When CuPd2Zr (space group I4/mmm) is calculated with DFT-PBEsol, the frequency of the lowest Γ-point optical mode (negative values denote imaginary frequencies) is 140.9 cm^-1.
When ordered Ga0.375Al0.625P0.125As0.875 (space group R3m) is calculated with MACE-MPA-0 (machine-learned potential), the frequency of the lowest Γ-point optical mode (negative values denote imaginary frequencies) is 32.80 cm^-1.
When Ni2BiSbAs2 (space group P21) is calculated with PET-OMat-S (machine-learned potential), the frequency of the lowest Γ-point optical mode (negative values denote imaginary frequencies) is 60.35 cm^-1.
We ran DFT-PBEsol on BiCHf2 (space group P63/mmc) and found that its frequency of the lowest Γ-point optical mode (negative values denote imaginary frequencies) is 49.60 cm^-1.
When C3Mo2NTi2 (space group R-3m) is calculated with DFT-HSE06, the frequency of the lowest Γ-point optical mode (negative values denote imaginary frequencies) is 98.20 cm^-1.
We ran MACE-MPA-0 (machine-learned potential) on Cd3HfRh8 (space group P3m1) and found that its frequency of the lowest Γ-point optical mode (negative values denote imaginary frequencies) is -36.84 cm^-1.
When Au3Co3Fe (space group R3m) is calculated with MACE-MPA-0 (machine-learned potential), the frequency of the lowest Γ-point optical mode (negative values denote imaginary frequencies) is 37.77 cm^-1.
When Pd2Pb3 (space group P63/mmc) is calculated with DFT-PBEsol, the frequency of the lowest Γ-point optical mode (negative values denote imaginary frequencies) is 34.32 cm^-1.
When LaScH2ClI3 (space group P3m1) is calculated with rVV10, the frequency of the lowest Γ-point optical mode (negative values denote imaginary frequencies) is 12.25 cm^-1.
When Mg4Sr3Y (space group P4/mmm) is calculated with DFT-HSE06, the frequency of the lowest Γ-point optical mode (negative values denote imaginary frequencies) is 52.79 cm^-1.
When CFN (space group I4mm) is calculated with rVV10, the frequency of the lowest Γ-point optical mode (negative values denote imaginary frequencies) is 135.6 cm^-1.
When Cr3O8Sn (space group P2) is calculated with PET-OMat-S (machine-learned potential), the frequency of the lowest Γ-point optical mode (negative values denote imaginary frequencies) is 159.4 cm^-1.